Computed values

Crystal & Space group & System & Functional & Remark & Result \\
\hline
U₂SbAsSe₂(0 1 0) slab & P2₁/m, no. 11 & 4.0 Å film & GGA-PBEsol & - & surface energy per unit area 0.87 J/m2 \\
AgPdSc & I4mm, no. 107 & - & GGA-PBEsol & - & N(E) within ~0.2 eV of EF 0.614 states/eV per atom; average electron speed at the Fermi level 4.152 10⁵ m/s; polycrystalline shear modulus in the Voigt-Reuss-Hill approximation 37.12 GPa; modulus of elasticity (Hill average) 100.9 GPa; C11 139.4 GPa; C12 122.3 GPa \\
Y5Bi4Se & I4/m & (110) surface, 20.6 Å film & r2SCAN+SOC & - & electron work function 3.64 eV \\
SiGeO4 & Cmmm & (010) surface, 6.1 Å film & PBEsol+D3(BJ) & doubtful: it includes the strain energy of another functional's geometry & surface energy per unit area 1.34 J/m2 \\